First-principles data

Crystal  Symmetry  Functional  Net moment [μB per atom]
Co₂Pd₂PtMn₄  No. 12  PBEsol  1.87